At the r2SCAN on HSE06 geometries level, the complex formed by cobalt at an interstitial site and indium on a lattice site in diamond cubic Si (Fd-3m, No. 227) (0 charge state, spin-1, near-C_3v symmetry) shows a spin population summed over all Co atoms of 1.63 electrons, a spin population summed over all In atoms of 0.07 electrons and a spin population summed over all Si atoms of 0.30 electrons.